Simulation summary

Calculations on O at the Σ3 (111)[1-10] symmetric tilt grain boundary (coherent twin) in fcc Rh (interstitial, 3.2 solute atoms per nm²) with LAK + Landauer transport (remark: the same calculation in r2SCAN missed its lab check on pure metals' clean boundaries; the solute hardly binds there; the solute's site lies off the boundary plane; may not be converged) yield a specific resistance added to the clean boundary's of 0.226 fΩ m², a specific resistance of 0.293 fΩ m², a mean electron reflection probability of 39.6 % and a Landauer conductance per area of 1.351 ×10¹⁵ S/m².
Calculations on Ta-doped Σ5 (310)[001] symmetric tilt grain boundary in fcc Cu (substituting for Cu, 4.95 solute atoms per nm²) with r2SCAN + Landauer transport (remark: this method missed its lab check on pure metals' clean boundaries; may not be converged) yield a specific resistance added to the clean boundary's of 0.58 fΩ m², a specific resistance of 0.733 fΩ m², a mean electron reflection probability of 45.6 % and a Landauer conductance per area of 0.6225 ×10¹⁵ S/m².
With LAK + Landauer transport, we obtain for the hcp Ru (101̄2)[12̄10] symmetrical tilt grain boundary containing Ag (substituting for Ru, 5.84 solute atoms per nm²) (remark: the same calculation in r2SCAN missed its lab check on pure metals' clean boundaries; may not be converged) a specific resistance added to the clean boundary's of 0.325 fΩ m², a specific resistance of 0.875 fΩ m², a mean electron reflection probability of 60.5 % and a Landauer conductance per area of 0.6908 ×10¹⁵ S/m².
With r2SCAN + Landauer transport, we obtain for Si-for-Ni substitution at the Σ7 [1̄11] (321) symmetrical tilt GB of NiAl (CsCl prototype) (1.09 solute atoms per nm²) (remark: this method missed its lab check on pure metals' clean boundaries; may not be converged) a specific resistance added to the clean boundary's of 0.133 fΩ m², a specific resistance of 0.872 fΩ m², a mean electron reflection probability of 47.6 % and a Landauer conductance per area of 0.5463 ×10¹⁵ S/m².
Calculations on Ta substituting for Al at the (101)[010] symmetric tilt grain boundary in θ-CuAl2 (1.08 solute atoms per nm²) with r2SCAN + Landauer transport (remark: this method missed its lab check on pure metals' clean boundaries; a lower structure of the clean boundary exists; may not be converged) yield a specific resistance added to the clean boundary's of 0.156 fΩ m², a specific resistance of 0.824 fΩ m², a mean electron reflection probability of 44.6 % and a Landauer conductance per area of 0.5412 ×10¹⁵ S/m².
With PBEsol + Landauer transport, we obtain for the MnP-type NiSi (011) twin boundary with Ni in place of Si (3.01 solute atoms per nm²) (remark: the same calculation in r2SCAN missed its lab check on pure metals' clean boundaries; the solute hardly binds there; the solute's site lies off the boundary plane; the solute changed the boundary's structure; may not be converged) a specific resistance added to the clean boundary's of 0.77 fΩ m², a specific resistance of 2.55 fΩ m², a mean electron reflection probability of 59.2 % and a Landauer conductance per area of 0.2325 ×10¹⁵ S/m².
With r2SCAN + Landauer transport, we obtain for the bcc Mo Σ3 (111)[11̄0] symmetric tilt GB with N at the boundary (interstitial, 1.45 solute atoms per nm²) (remark: this method missed its lab check on pure metals' clean boundaries; may not be converged) a specific resistance added to the clean boundary's of 0.048 fΩ m², a specific resistance of 0.832 fΩ m², a mean electron reflection probability of 50.2 % and a Landauer conductance per area of 0.6032 ×10¹⁵ S/m².
With LAK + Landauer transport, we obtain for C at the asymmetric 35.4° grain boundary (1 -4 1)/(-11 -4 5) (Σ27) in L12 Al3Sc (lowest arrangement found, 1.88 solute atoms per nm²) (remark: the same calculation in r2SCAN missed its lab check on pure metals' clean boundaries) a specific resistance added to the clean boundary's of 0.204 fΩ m², a specific resistance of 1.99 fΩ m², a mean electron reflection probability (incident from the (1 -4 1) grain) of 53.6 %, a mean electron reflection probability (incident from the (-11 -4 5) grain) of 52.5 % and a Landauer conductance per area of 0.2672 ×10¹⁵ S/m².
Calculations on interstitial C at the Σ3 (111)[1-10] symmetric tilt grain boundary in CsCl-type RuAl (1.62 solute atoms per nm²) with r2SCAN + Landauer transport (remark: this method missed its lab check on pure metals' clean boundaries; the solute hardly binds there; the solute's site lies off the boundary plane; may not be converged) yield a specific resistance added to the clean boundary's of 0.020 fΩ m², a specific resistance of 1.53 fΩ m², a mean electron reflection probability of 67.9 % and a Landauer conductance per area of 0.4454 ×10¹⁵ S/m².
Calculations on interstitial O at the asymmetric 52.2° grain boundary (3 -4 0)/(2 -11 10) (Σ75) in fcc Ir (site ranked 2 of 132 from the most stable by a learned potential, 0.9 solute atoms per nm²) with r2SCAN + Landauer transport (remark: this method missed its lab check on pure metals' clean boundaries) yield a specific resistance added to the clean boundary's of 0.010 fΩ m², a specific resistance of 0.597 fΩ m², a mean electron reflection probability (incident from the (3 -4 0) grain) of 55.1 %, a mean electron reflection probability (incident from the (2 -11 10) grain) of 54.4 % and a Landauer conductance per area of 0.9166 ×10¹⁵ S/m².
Calculations on P-for-Ti substitution at the (131) twin boundary of C54-TiSi₂ (1.37 solute atoms per nm², with a the shortest axis and c the longest) with r2SCAN + Landauer transport (remark: this method missed its lab check on pure metals' clean boundaries; may not be converged) yield a specific resistance added to the clean boundary's of -0.21 fΩ m², a specific resistance of 1.73 fΩ m², a mean electron reflection probability of 52.0 % and a Landauer conductance per area of 0.2996 ×10¹⁵ S/m².
Calculations on iridium in place of aluminum at an asymmetric 52.2° Σ75 (3 4̄ 0)/(2 1̄1 10) grain boundary in IrAl with the CsCl structure (lowest arrangement found, 1.49 antisite atoms per nm²) with LAK + Landauer transport (remark: the same calculation in r2SCAN missed its lab check on pure metals' clean boundaries; includes any change in the boundary's own structure; a lower structure may exist; may not be converged) yield a specific resistance added to the clean boundary's of -0.84 fΩ m².